pristine CoSi2(111) terminated by a complete Si–Co–Si triple layer, F atom (bonded to Si of the surface) of reacted CF (split into C (on Si) and F (on Si)), adsorbate coverage of 0.91 per nm² by RPBE ΔSCF on r2SCAN+rVV10 geometries (remark: its lab check passed, but had no case like this; other products may be lower) -> binding energy of the F 1s photoemission line (zero at the Fermi level, calibrated using one measured line) 684.90 eV
wurtzite Al0.75Sc0.25N with P on 4.17% of the anion sites, stress-free, one quasi-random Al36Sc12P2N46 cell by hybrid DFT (HSE06) (remark: the same calculation in r2SCAN+rVV10 missed its lab check) -> optical dielectric constant normal to the c-axis 4.82, electronic dielectric constant along [0001] 5.04